Simulation summary

GaAl$_{5}$N$_{5}$Sb (R3, rhombohedral) by r2SCAN+D3(BJ) (remark: doubtful: it includes the strain energy of another functional's geometry) => formation energy -0.84 eV/atom
GaIn$_{2}$P$_{3}$ (Imm2, orthorhombic) by DFT-PBEsol => formation energy -0.26 eV/atom
CsRb$_{2}$TcO$_{4}$ (I$\bar{4}$, tetragonal) by DFT-PBEsol (remark: doubtful: two programs disagree under PBEsol) => formation energy -1.56 eV/atom
LiAgMoO$_{4}$ (I$\bar{4}$, tetragonal) by BEEF-vdW => formation energy -1.77 eV/atom
ZrCuAl$_{5}$ (P4/mmm, tetragonal) by r2SCAN-L => formation energy -0.29 eV/atom
KRbZnSe2 (Ima2) by DFT-PBEsol => formation energy -1.02 eV/atom
HfZr$_{2}$Se$_{3}$Te$_{3}$ (Cm, monoclinic) by DFT-r2SCAN (remark: doubtful: it includes the strain energy of another functional's geometry) => formation energy -1.29 eV/atom
Ti$_{4}$Zr (I4/m, tetragonal) by rev-vdW-DF2 => formation energy 0.07 eV/atom
Rb$_{2}$TlInBr$_{4}$ (P2/m, monoclinic) by r2SCAN+rVV10+SOC => formation energy -1.51 eV/atom
CsRbP$_{2}$F$_{8}$ (C2, monoclinic) by PBEsol+D3(BJ) (remark: doubtful: it includes the strain energy of another functional's geometry) => formation energy -2.51 eV/atom
Lu$_{2}$Zr$_{2}$Ag (I4/mmm, tetragonal) by BEEF-vdW => formation energy -0.07 eV/atom
AgAlSe2O8 (C2/m) by DFT-PBEsol => formation energy -1.08 eV/atom
Sr$_{2}$Ca$_{2}$IBr$_{7}$ (Cm, monoclinic) by DFT (LDA) (remark: doubtful: it includes the strain energy of another functional's geometry) => formation energy -2.31 eV/atom
Sr$_{2}$ZnO$_{3}$ (Immm, orthorhombic) by DFT-PBEsol => formation energy -2.30 eV/atom
Ru$_{3}$As$_{2}$ (P$\bar{3}$m1, trigonal) by DFT-r2SCAN => formation energy -0.13 eV/atom
TiPt$_{2}$S$_{2}$Se$_{4}$ (P3m1, trigonal) by r2SCAN+D3(BJ)-ATM => formation energy -0.78 eV/atom